Calculated properties

MGGAC run on NaScCdH6 (P-6) finished: mean electron effective mass = 0.56 electron masses
r2SCAN-L run on cubic ordered Mg0.25Zn0.75Se (P-43m, #215) finished: mean electron effective mass = 0.15 electron masses
r2SCAN+D3(BJ) run on monoclinic Fr2Ga2Sb2O (C2/m, #12) finished: mean electron effective mass = 0.22 electron masses
r2SCAN+rVV10 run on rhombohedral Sc5Al2N7 (R-3m, #166) finished: mean electron effective mass = 0.32 electron masses
r2SCAN+D3(BJ)-ATM run on orthorhombic MgLu2O4 (Imma, #74) finished: mean electron effective mass = 0.39 electron masses
MS0 run on rhombohedral PbGe3Si2N8 (R-3m, #166) finished: mean electron effective mass = 0.30 electron masses
GGA-PBEsol run on tetragonal CaWS4 (I41/a, #88) finished: mean electron effective mass = 0.87 electron masses
LDA run on monoclinic Mg5AsP7 (Cm, #8) (remark: doubtful: the gap is so narrow that the bands may be inverted) finished: mean electron effective mass = 0.25 electron masses
r2SCAN+D3(BJ)-ATM run on monoclinic Mg2Cd2STe3 (Cm, #8) finished: mean electron effective mass = 0.18 electron masses
LDA run on monoclinic ordered BeCl1.5I0.5 (Cm, #8) finished: mean electron effective mass = 0.63 electron masses
HSE06 run on Cs3LuBrCl5 (P1) finished: mean electron effective mass = 0.43 electron masses
GGA-PBEsol run on monoclinic Sr2InBiO6 (C2/m, #12) finished: mean electron effective mass = 0.42 electron masses
HSE06 run on Na2ScAsS4 (P2/m) finished: mean electron effective mass = 0.29 electron masses
mBEEF run on NaBeAs (P4/nmm) (remark: doubtful) finished: mean electron effective mass = 0.38 electron masses
LDA run on rock-salt sodium bromide (Fm-3m, #225), +2% uniaxial strain parallel to [110] finished: mean electron effective mass = 0.29 electron masses
TASK run on rhombohedral Cd4ZnS3Te2 (R3m, #160) finished: mean electron effective mass = 0.18 electron masses
r²SCAN run on tetragonal Ba2GaO3Cl (P4/nmm, #129) finished: mean electron effective mass = 0.39 electron masses
r²SCAN run on Na4Li2PSb (Amm2) finished: mean electron effective mass = 0.16 electron masses
GGA-PBEsol run on tetragonal calcium silicon nitride (CaSiN2) (I-42d, #122) finished: mean electron effective mass = 1.31 electron masses
HSE06 run on cubic Sr2MnSO6 (Fm-3m, #225) (remark: not the ground state) finished: mean electron effective mass = 0.38 electron masses
mTASK run on monoclinic SnPt2S2Se4 (C2, #5) (remark: doubtful) finished: mean electron effective mass = 0.74 electron masses
r²SCAN run on triclinic KSnSe2S (P-1, #2) finished: mean electron effective mass = 0.60 electron masses
GGA-PBEsol run on BaSrAl3GaO8 (P3) finished: mean electron effective mass = 0.39 electron masses
MS-PBEl run on monoclinic Li5InO4 (P2/m, #10) finished: mean electron effective mass = 0.51 electron masses
LDA run on orthorhombic Al3PAs2 (Imm2, #44) (remark: doubtful) finished: mean electron effective mass = 0.31 electron masses
HSE06 run on rhombohedral In7PAs6 (R3m, #160) finished: mean electron effective mass = 0.03 electron masses
GGA-PBEsol run on tetragonal PbSn4SeTe4 (I4mm, #107) (remark: doubtful: the gap is so narrow that the bands may be inverted) finished: mean electron effective mass = 0.18 electron masses
PBEsol+SOC run on W2MoS5Te (P3m1) (remark: doubtful: the gap is so narrow that the bands may be inverted) finished: mean electron effective mass = 0.43 electron masses
r2SCAN+D4 run on triclinic Cs2Sb2SeTe3 (P1, #1) finished: mean electron effective mass = 0.71 electron masses
LDA run on orthorhombic ordered Ga0.5Al0.5Te (Pnma, #62) finished: mean electron effective mass = 0.39 electron masses
GGA-PBEsol run on monoclinic BeCdZnS3 (Cm, #8) finished: mean electron effective mass = 0.21 electron masses
rVV10 run on rhombohedral Pb2SnCl6 (R-3m, #166) finished: mean electron effective mass = 0.62 electron masses